{"formula": "hexagonal InN", "sg": "P6_3mc", "case": "B_In at the (0001) I1 stacking fault, charge 0", "xc": "r²SCAN", "remark": "not checked against measurements; a lower structure may be missing", "ΔE_seg (site adjacent to the fault plane, nearest position, negative = segregation favored) [eV]": 0.039, "segregation energy at the lowest-energy site near the fault (negative = bound) [eV]": -0.006, "change in fault energy per 1% of sites, estimated for a dilute random solid solution [mJ/m²]": -0.5}